DFT results

rutile-type tungsten dioxide was studied in PBE+U, where its density of states within about 0.2 eV of the Fermi level equals 0.266 states/eV per atom. La2CrFeO6 [R-3, rhombohedral] was studied in PBEsol+U (remark: doubtful), where its density of states within about 0.2 eV of the Fermi level equals 0.915 states/eV per atom. Within PBEsol, AgInSn [Cm] (on the lattice of CuInSn) is found to have a density of states within about 0.2 eV of the Fermi level of 0.327 states/eV per atom and a mean Fermi velocity of 11.34 10⁵ m/s. Within revTPSS, cadmium(II) oxide [Fm-3m, cubic] (remark: doubtful) is found to have a density of states within about 0.2 eV of the Fermi level of 0.045 states/eV per atom.